Computed values

- LiYCu4 in F-43m: HSE06 formation energy -0.17 eV per atom
- Zr2CN in R-3m: LDA formation energy -1.61 eV per atom